Computed values

formula; space group; functional; result
monoclinic Sc8MgIr2; C2/m; r²SCAN; magnetization M 0.00 μB per atom
orthorhombic CaAg2F4; Cmmm; r²SCAN; "c-axis hole mass mh,c 0.85 m_0; hole mass along the a-axis 1.3 m_0"